Computed values

AsNaS2 in C2/c, #15 by GGA-PBEsol → bulk modulus B 26 GPa
Ir3MgTi2 in P4/mmm, #123 by GGA-PBEsol → elastic constant C33 215.5 GPa, elastic constant C44 102.4 GPa, orientationally averaged unscreened plasma frequency 4.830 eV, unscreened plasma energy in the basal plane 3.804 eV, intraband plasma frequency ωp (E ∥ c) 6.406 eV, orientation-averaged ρλ product 11.68 10⁻¹⁶ Ω m²
F6FeLi in R-3, #148 by LDA+U (remark: doubtful: it relaxed to a cell whose proportions differ from the given one's by over 8%; without LO-TO splitting) → ω_max(Γ) 687 cm^-1
NbRb2S6Ta in Imm2, #44 by r²SCAN (remark: doubtful: the cells may differ in a second way, such as a distortion that only some of them made, so their differences needn't come from the stated change) → average volume per atom 27.5 Å³/atom
InN4ScZr2 in Cmmm, #65 by HISS → density of states N(E) averaged over approximately EF ± 0.2 eV 0.195 states/eV per atom
BaO5SrZn3 in Amm2, #38 by r²SCAN → computed E_gap 0.29 eV
Al4NP3 in R3m, #160 by GFN1-xTB (tight binding) → lowest zone-center optical phonon frequency (negative if imaginary) 71.36 cm^-1
CoCr2 in Fd-3m, #227 by PET-MAD-S 1.6 (machine-learned potential) (remark: without LO-TO splitting) → ω_max(Γ) 406 cm^-1
BrMgO6Tl in P312, #149 by HSE → bulk modulus B 136 GPa
HfSi6TiW in P2, #3 by r²SCAN → calculated density 7.438 g/cc, mean nearest-neighbour (NN) spacing 2.548 Å, lattice parameter a 4.755 Å, b 6.562 Å, lattice parameter c 4.757 Å, angle β between the conventional lattice vectors a and c 119.5 degrees
Hg2S5Se3Zn6 in P3m1, #156 by PET-OMat-S (machine-learned potential) → elastic constant C44 22.61 GPa, Poisson's ratio (Voigt–Reuss–Hill average) 0.310, longitudinal sound speed in the polycrystalline material 4.128 km/s, isotropic aggregate VS 2.167 km/s, Debye temperature from elastic constants 253.6 K
O5SSeTl2 in P1, #1 by HSE → calculated density 5.333 g/cc, mean nearest-neighbour (NN) spacing 1.833 Å, lattice parameter a 4.810 Å, b 5.750 Å, lattice parameter c 7.618 Å, Tl-site bond distance averaged over the first neighbor shell 3.075 Å